Within transition-state theory on r2SCAN+rVV10, the reaction [C6H5N]H* + Hf(NMe2)4 → [C6H5N]Hf(NMe2)3* + HNMe2 (Hf(NMe2)4 = tetrakis(dimethylamido)hafnium) at a full inhibitor layer of aniline (bound by aniline → C6H6N* + ½ H2; 4.0 per nm²) on ruthenium (0001) surface with an ordered (2×2) oxygen adlayer in hcp hollows at 1/4 monolayer coverage (in-plane cell area 1.76 nm², pressure of the gas 10 Pa) (remark: not checked against measurements; from a constrained structure, not a true saddle; with estimated vibrations) is found to have a lg(A/s⁻¹) for the forward reaction of the adsorbed reactant, T = 250 °C of 9.7 and a log10 of the forward rate constant from the adsorbed state (s⁻¹) at 250 °C of -30.2. The reaction [C6H6N]* + InMe3 → Me* + [C6H6N]InMe2 (InMe3 = trimethylindium) at a full inhibitor layer of aniline (bound by aniline + OH* → C6H6N* + H2O; 4.2 per nm²) on a-HfO2 with an OH site density of 6.7 sites/nm² (in-plane cell area 1.19 nm², pressure of the gas 10 Pa) was studied in transition-state theory on r2SCAN+rVV10 (remark: not checked against measurements; one patch of a glass that a learned potential made; with estimated vibrations), where its lg(A/s⁻¹) for the forward reaction of the adsorbed reactant, T = 250 °C equals 9.2 and its log10 of the forward rate constant from the adsorbed state (s⁻¹) at 250 °C equals -7.1.